gaseous RhClBr⁻, triplet, anion of: bromochlororhodium / ωB97X-D3(BJ) / Hirshfeld partial charge on rhodium: -0.02 e / Hirshfeld partial charge on chlorine: -0.49 e / Hirshfeld partial charge on bromine: -0.49 e / Rh Hirshfeld spin population: 1.81 / Cl Hirshfeld spin population: 0.09 / Br Hirshfeld spin population: 0.09
BaZrO<sub>3</sub> (perovskite, 8 f.u. cell, 4 Ca in place of Ba), one quasi-random realization, no residual stress / GGA-PBEsol (remark: not checked against measurements; the perovskite cell's tilts and polarity may come from its cation order) / relative energy ΔE referenced to 0.5 perovskite BaZrO<sub>3</sub> and 0.5 perovskite CaZrO<sub>3</sub>: 168.5 meV per formula unit